Calculated properties

compound, theory, remark, result
amorphous Si86Zr14 oxynitride with 66% N, r2SCAN+rVV10, a learned potential made the glass; this method failed its lab check; its conductivities tend to be low, kAF (T = 600 K) 1.36 W m-1 K-1
a-Hf0.74Ta0.18Ge0.08O2.09, r2SCAN+rVV10, a learned potential made the glass; this method failed its lab check; its conductivities tend to be low, kAF (T = 600 K) 0.933 W m-1 K-1
amorphous As31Ge28Se25Te16, r2SCAN+rVV10, a learned potential made the glass; this method failed its lab check; its conductivities tend to be low, kAF (T = 600 K) 0.152 W m-1 K-1
a-Sn0.37In0.27Si0.22Ga0.14O1.79, r2SCAN+rVV10, a learned potential made the glass; this method failed its lab check; its conductivities tend to be low, kAF (T = 600 K) 0.784 W m-1 K-1
amorphous silicon aluminum oxynitride (Si0.61Al0.39O1.381N0.283), r2SCAN+rVV10, a learned potential made the glass; this method failed its lab check; its conductivities tend to be low, kAF (T = 100 K) 0.453 W m-1 K-1; kAF (T = 150 K) 0.677 W m-1 K-1; kAF (T = 200 K) 0.841 W m-1 K-1; kAF (T = 250 K) 0.961 W m-1 K-1; kAF (T = 400 K) 1.17 W m-1 K-1; kAF (T = 500 K) 1.24 W m-1 K-1
a-Si0.62Al0.2B0.12P0.06O1.87, r2SCAN+rVV10, a learned potential made the glass; this method failed its lab check; its conductivities tend to be low, kAF (T = 600 K) 1.06 W m-1 K-1
a-Se0.71Ge0.29, r2SCAN+rVV10, a learned potential made the glass; this method failed its lab check; its conductivities tend to be low, kAF (T = 100 K) 0.124 W m-1 K-1; kAF (T = 150 K) 0.134 W m-1 K-1; kAF (T = 200 K) 0.138 W m-1 K-1; kAF (T = 250 K) 0.141 W m-1 K-1; kAF (T = 400 K) 0.144 W m-1 K-1; kAF (T = 500 K) 0.145 W m-1 K-1
amorphous La59Si30Zr11 oxide, r2SCAN+rVV10, a learned potential made the glass; this method failed its lab check; its conductivities tend to be low, kAF (T = 100 K) 0.380 W m-1 K-1; kAF (T = 150 K) 0.496 W m-1 K-1; kAF (T = 200 K) 0.575 W m-1 K-1; kAF (T = 250 K) 0.628 W m-1 K-1; kAF (T = 400 K) 0.713 W m-1 K-1; kAF (T = 500 K) 0.739 W m-1 K-1
a-Te0.45S0.35Ge0.2, r2SCAN+rVV10, a learned potential made the glass; the alloy has partly unmixed; this method failed its lab check; its conductivities tend to be low, kAF (T = 600 K) 0.138 W m-1 K-1